Simulation summary

1. AlC (C2/m): r²SCAN+rVV10 E_form 0.06 eV atom⁻¹
2. LuScCr4Si4 (P21/m): r²SCAN E_form -0.41 eV atom⁻¹
3. MnFeGa2 (I4/mmm): r²SCAN E_form -0.17 eV atom⁻¹
4. Bi9AgLi26 (P-62m): r²SCAN+rVV10 E_form -0.59 eV atom⁻¹
5. AgTa3Si (Cm): r²SCAN E_form -0.27 eV atom⁻¹
6. TaGa2Cu2Se5 (P-1): r²SCAN+rVV10 E_form -0.55 eV atom⁻¹
7. Ga2CdO2 (P-3m1): r²SCAN E_form -1.13 eV atom⁻¹
8. Ru2Sr2O7 (Fd-3m): r²SCAN E_form -1.89 eV atom⁻¹
9. ZnGaSi2P4 (C2): r²SCAN+rVV10 E_form -0.34 eV atom⁻¹
10. AuCa4Sb3 (Pnma): r²SCAN E_form -1.06 eV atom⁻¹
11. Au2NiAs2 (P-1): r²SCAN+rVV10 E_form -0.15 eV atom⁻¹
12. RuBa3P3 (C2/m): r²SCAN E_form -1.09 eV atom⁻¹